{"formula": "Rb4(SO4)Te", "sg": "#26", "xc": "hybrid DFT (HSE06)", "total magnetic moment per atom [μ_B/atom]": 0.00}
{"formula": "Re5Al8", "sg": "#139", "xc": "DFT (r2SCAN)", "remark": "the magnetic order is undecided", "total magnetic moment per atom [μ_B/atom]": 0.07}
{"formula": "LiIr", "sg": "#194", "xc": "r2SCAN+rVV10", "total magnetic moment per atom [μ_B/atom]": 0.00}
{"formula": "CsSrBr3", "sg": "#62", "xc": "DFT (r2SCAN)", "total magnetic moment per atom [μ_B/atom]": 0.00}
{"formula": "CuGaSiSe4", "sg": "#82", "xc": "hybrid DFT (HSE06)", "total magnetic moment per atom [μ_B/atom]": 0.00}
{"formula": "KFeSi3O8", "sg": "P3", "xc": "r2SCAN+U", "total magnetic moment per atom [μ_B/atom]": 0.00}
{"formula": "MgRu2OsSi4", "sg": "#2", "xc": "r2SCAN+rVV10", "total magnetic moment per atom [μ_B/atom]": 0.00}
{"formula": "Ga3BAs4", "sg": "#31", "xc": "DFT (r2SCAN)", "total magnetic moment per atom [μ_B/atom]": 0.00}
{"formula": "Th6Pd16Al7", "sg": "Fm-3m", "xc": "DFT (r2SCAN)", "total magnetic moment per atom [μ_B/atom]": 0.00}
{"formula": "W2NiPt3", "sg": "#11", "xc": "DFT (r2SCAN)", "total magnetic moment per atom [μ_B/atom]": 0.00}
{"formula": "MgZnAl2O5", "sg": "P3m1", "xc": "DFT (r2SCAN)", "total magnetic moment per atom [μ_B/atom]": 0.00}
{"formula": "CsYTe4", "sg": "#129", "xc": "r2SCAN+rVV10", "total magnetic moment per atom [μ_B/atom]": 0.00}
{"formula": "Sc2NCl2", "sg": "#166", "xc": "r2SCAN+rVV10", "remark": "the magnetic order is undecided", "total magnetic moment per atom [μ_B/atom]": 0.08}
{"formula": "Li3CuF6", "sg": "#148", "xc": "r2SCAN+U", "remark": "the magnetic order is undecided", "total magnetic moment per atom [μ_B/atom]": 0.00}
{"formula": "Ba2NbAs3", "sg": "#62", "xc": "r2SCAN+rVV10", "total magnetic moment per atom [μ_B/atom]": 0.00}
{"formula": "GdY2Sc3O6(O2)3", "sg": "#8", "xc": "PBE0", "remark": "the magnetic order is undecided", "total magnetic moment per atom [μ_B/atom]": 0.39}
{"formula": "Sc3Ta2TlB8Bi", "sg": "P3m1", "xc": "DFT (r2SCAN)", "total magnetic moment per atom [μ_B/atom]": 0.00}
{"formula": "Nb31Se4S4", "sg": "#12", "xc": "DFT (r2SCAN)", "total magnetic moment per atom [μ_B/atom]": 0.00}
{"formula": "CaBe2Ge2-type HoIr2Si2", "xc": "DFT (r2SCAN)", "remark": "4f moments left out", "total magnetic moment per atom [μ_B/atom]": 0.00}
{"formula": "In4Al2Si3O11", "sg": "#18", "xc": "hybrid DFT (HSE06)", "total magnetic moment per atom [μ_B/atom]": 0.00}
{"formula": "NaMg15Hf15VB64", "sg": "#191", "xc": "DFT (r2SCAN)", "remark": "the magnetic order is undecided", "total magnetic moment per atom [μ_B/atom]": 0.01}
{"formula": "La2Sc2Sn2O", "sg": "I4/mmm", "xc": "DFT (r2SCAN)", "total magnetic moment per atom [μ_B/atom]": 0.26}
{"formula": "RbGa3F8", "sg": "P-1", "xc": "r2SCAN+rVV10", "total magnetic moment per atom [μ_B/atom]": 0.00}
{"formula": "InAl3BN5", "sg": "#4", "xc": "hybrid DFT (HSE06)", "total magnetic moment per atom [μ_B/atom]": 0.00}
{"formula": "MgIn2SnSb4", "sg": "#121", "xc": "r2SCAN+rVV10", "total magnetic moment per atom [μ_B/atom]": 0.00}
{"formula": "Fe5AlB4", "sg": "Pmmm", "xc": "DFT (r2SCAN)", "total magnetic moment per atom [μ_B/atom]": 1.01}
{"formula": "Ba2SrBeO4", "sg": "C2/c", "xc": "r2SCAN+rVV10", "total magnetic moment per atom [μ_B/atom]": 0.00}
{"formula": "chalcopyrite CdSiAs2", "sg": "I-42d", "xc": "DFT (r2SCAN)", "total magnetic moment per atom [μ_B/atom]": 0.00}
{"formula": "BaLaPd4GeSi3", "sg": "P4/nmm", "xc": "DFT (PBEsol)", "total magnetic moment per atom [μ_B/atom]": 0.00}
{"formula": "KNaO", "sg": "P4/nmm", "xc": "DFT (r2SCAN)", "total magnetic moment per atom [μ_B/atom]": 0.00}
{"formula": "Cs5Cu3Sn2S8", "sg": "#1", "xc": "r2SCAN+rVV10", "total magnetic moment per atom [μ_B/atom]": 0.00}
{"formula": "Hf2RePt", "sg": "#225", "xc": "DFT (r2SCAN)", "total magnetic moment per atom [μ_B/atom]": 0.00}